Computed values

Q: What does r2SCAN+rVV10 give for the Mo(110) surface carrying 4.8 adsorbed bromine atoms per nm², with no termination before adsorption (simulation cell with a 0.84 nm² cross-section parallel to the surface) (remark: from a provisional projection)?
A: The average Br–Mo ICOHP of added Br bonded to 3 Mo is -1.86 eV and the mean ICOBI per Br–Mo bond, added Br with 3 Mo neighbors is 0.30.